Calculated properties

Formula  Symmetry  Theory  Remark  E_f [eV atom⁻¹]  measured
Sr2SbI  R-3m  SCAN+rVV10  -  -1.6  -
monoclinic ordered Ag2Si0.5Ge0.5Te3  Cm, no. 8  r2SCAN  -  -0.1  -
cubic Rb3SeO4F  P-43m, no. 215  SevenNet-0 (machine-learned potential)  -  -1.7  -
tetragonal Nb2WZn  P4/mmm, no. 123  HSE06  -  0.0  -
hexagonal NbS2 (niobium disulfide)  P63/mmc, no. 194  optB86b-vdW  doubtful: it includes the strain energy of another functional's geometry  -1.2  NbS2 (phase not stated): formation enthalpy = -356 kJ/mol (298.15 K)
Be3ZnS2Se2  R3m  PET-OMAD-S (machine-learned potential)  -  -0.9  -
monoclinic Sr2H4Se3S  Cm, no. 8  PET-MAD-S 1.6+D3(BJ) (machine-learned potential)  -  -1.0  -
Si4Ge3Sn  Cm  r2SCAN  -  0.2  -
triclinic ScAsS3Se  P1, no. 1  LDA  -  -0.7  -
La2ZnO4  I4/mmm  r2SCAN  -  -3.0  -
orthorhombic LaAgPdAu  Pmmm, no. 47  LDA  -  -0.4  -
ScMoCr4  F-43m  PET-OMat-S (machine-learned potential)  -  0.0  -
orthorhombic ordered MgS0.25Se0.5Te0.25  Pmm2, no. 25  HSE06  -  -1.3  -
rhombohedral ordered Ca0.5Sr0.5Se0.5Te0.5  R3m, no. 160  PBEsol  -  -1.9  -
Lu2HfZrN2O4  C2  MACE-MPA-0+D3(BJ) (machine-learned potential)  -  -3.0  -
orthorhombic MgAlInSe4  Imma, no. 74  r²SCAN+D3(BJ)  doubtful: it includes the strain energy of another functional's geometry  -1.0  -
tetragonal CaAg2Ge2  I4/mmm, no. 139  WC  doubtful: it includes the strain energy of another functional's geometry  -0.3  -
cubic In3Sn  Pm-3m, no. 221  PBEsol  -  0.0  -
Li2MgCl2Br2  Cmmm  PBEsol  -  -1.8  -
tetragonal SnAgIn  P4/nmm, no. 129  HSE06  doubtful: it includes the strain energy of another functional's geometry  0.1  -
In3Al2N2As3  R3m  PBEsol  -  -0.1  -
trigonal ordered MgSn2Se2.5Te0.5  P3m1, no. 156  r2SCAN  -  -0.7  -
hexagonal MgZn2O3  P63mc, no. 186  PBEsol  -  -1.9  -
HgPb2Br4  C2/m  PET-OMAD-S (machine-learned potential)  -  -0.8  -
tetragonal LaTiBN  P4/nmm, no. 129  HSE06  doubtful: it includes the strain energy of another functional's geometry  -0.9  -
tetragonal CdCu4  I4/m, no. 87  HSE06  -  0.0  -
Pb4ZnS3Se2  R3m  AM05  -  -0.5  -
monoclinic Zr6C3N2  C2/m, no. 12  r²SCAN+SOC  -  -1.4  -
tetragonal TiCuSi2  P4/nmm, no. 129  MS-B86bl  -  -0.4  -
orthorhombic ordered LaZnAl2Si0.5Ge0.5  Amm2, no. 38  r2SCAN  -  -0.5  -
monoclinic ordered Sn0.25Si0.75  C2/m, no. 12  HSE06  -  0.1  -
SrPAs  Cmcm  PBEsol  -  -0.6  -